{"formula": "c-Si", "case": "Ga_Si–Zn_Si complex, charge 0, spin 1/2, about Cs symmetry, nucleus: Si with 3 Si at 2.34 to 2.37 Å and 1 Ga at 2.38 Å, 4.53 Å from the atom with the most spin, mean of 2 alike", "xc": "DD-PBE0 on HSE06 geometries", "remark": "probably depends on the cell's size", "site spin magnetisation (Voronoi-cell integration) [electrons]": 0.018}
{"formula": "4H-SiC", "case": "O_C–O_C complex, 4H polytype, charge +1, spin 1/2, on the hexagonal site of C and the hexagonal site of C, about C1 symmetry, nucleus: Si with 3 C at 1.86 to 1.93 Å and 1 Si at 2.36 Å, 3.25 Å from the atom with the most spin", "xc": "r²SCAN on HSE06 geometries", "remark": "this charge is never the stable one", "site spin magnetisation (Voronoi-cell integration) [electrons]": 0.036}
{"formula": "m-HfO₂", "case": "F_O–Va_O complex, charge -2, spin 1/2, on the O site with 4 Hf at a mean 2.20 Å and the O site with 3 Hf at a mean 2.08 Å, about C1 symmetry, nucleus: Hf with 6 O at 2.06 to 2.27 Å, 3.3 Å from the atom with the most spin", "xc": "PBEsol on HSE06 geometries", "site spin magnetisation (Voronoi-cell integration) [electrons]": 0.081}